GGA-PBEsol gives U2VO7(PO4) in I-4m2 a mass per unit volume of 4.17 g/cm³.

r²SCAN predicts that Au2NbSe2 in Imm2, No. 44 has a mean atomic volume of 20.8 Å^3/atom.

r2SCAN+D4 gives BiBr3 in C2/m, No. 12 a net spin moment of 0.00 Bohr magnetons per atom.

r2SCAN+U+rVV10 predicts that CoNbI6 in Pc (remark: the magnetic order is undecided) has a site magnetic moment (max.) of 2.53 μ_B, a μ_0M_s of 0.08 T and an energy by which FM order is favored over the best competing order of -33 meV per magnetic atom.

r2SCAN+rVV10 gives CsRbO in C2/m (orbitals: Cs O Rb) a calculated monolayer Eg,dir − Eg of 0.01 eV, a monolayer ionization potential of 1.61 eV, a vacuum level offset ΔE_vac between the two sides of an isolated layer of 0.00 eV, a calculated ΔEg (free-standing 1L − bulk) of -0.67 eV and an areal magnetization of an isolated monolayer of 0 μB per nm².

r²SCAN gives BaGe2S4 in C2, No. 5 a net spin moment of 0.00 Bohr magnetons per atom.

rev-vdW-DF2 gives PtSnBr6 in R-3 a mean atomic volume of 29.2 Å^3/atom.

r²SCAN gives Ba5O(O2)3(OH)2 in P1, No. 1 a calculated energy gap of 2.12 eV.

GGA-PBE predicts that Gd3GaS6 in Cmc21 has a mass per unit volume of 5.13 g/cm³, a decomposition energy (negative if stable) of -18 meV/atom and an atomisation energy per atom of 4.96 eV atom⁻¹.

GGA-PBE predicts that K4LiTlSn3 in Cc has a mass per unit volume of 3.50 g/cm³ and an atomisation energy per atom of 2.11 eV atom⁻¹.

r²SCAN predicts that double perovskite Mn2FeReO6 has a mean atomic volume of 10.4 Å^3/atom.

HSE predicts that LiBF4 in I41/amd, No. 141 has a calculated energy gap of 11.24 eV.